Simulation summary

We ran DD-r2SCAN on H in an interstitial position paired with a Sc-on-Hf substitution in monoclinic HfO2 (in its lowest form at each charge) (remark: not checked against measurements) and found that its lowest principal elastic dipole moment at charge 0 (positive sign: defect expands the lattice) is -2.2 eV, its middle principal value of the elastic dipole tensor Pij at q = 0 (positive = expands the crystal) is -0.3 eV and its largest principal value of the elastic dipole tensor in charge state 0 (positive for lattice expansion) is 3.2 eV. When Ca on Al's site next to Zr on Al's site in wurtzite AlN [P63mc] (in its lowest form at each charge) is calculated with r²SCAN (remark: not checked against measurements), the minimum eigenvalue of the elastic dipole tensor P(q = -1), electron chemical potential at the VBM (positive for a defect that expands the host) is 13.1 eV, the intermediate principal value of the force dipole tensor (elastic dipole, positive for dilation of the crystal) in the -1 charge state, EF at the valence band top is 37.0 eV and the most positive principal value of the elastic dipole tensor for charge state -1, Fermi level pinned at the VBM (positive for an expansive defect) is 39.6 eV.